DFT results

HSE12+SOC predicts that the CuHg₂BS₄(100) surface [I4̄] (13.6 Å slab) has a computed smallest direct gap of 1.744 eV.